{"formula": "Bi2InSbTe6", "sg": "Cm", "case": "2D sheet, 1 layer", "xc": "r²SCAN+D3(BJ)", "formation energy [eV atom⁻¹]": -0.2}
{"formula": "Ti2N2O", "sg": "Cmc21", "xc": "DFT (PBEsol)", "cell length a [Å]": 10.02, "b lattice parameter [Å]": 5.981, "lattice constant c [Å]": 5.427, "density ρ [g/cm^3]": 2.853, "mean nearest-neighbour (NN) spacing [Å]": 1.843, "mean separation ⟨d⟩ between oxygen and its 2 closest neighbors [Å]": 1.811}
{"formula": "InGa2AsP2", "sg": "P4mm", "xc": "DFT (PBE)", "formation energy [eV atom⁻¹]": 0.0}
{"formula": "sapphire (Al2O3)", "xc": "DFT (PBE)", "density ρ [g/cm^3]": 3.868, "mean nearest-neighbour (NN) spacing [Å]": 1.874, "cell length a [Å]": 4.808, "lattice constant c [Å]": 13.12, "mean separation ⟨d⟩ between aluminum and its 6 closest neighbors [Å]": 1.932, "measured": "density = 4 g/cm³ (corundum, ruby), a = 4.765, c = 12.982 Å (sapphire)"}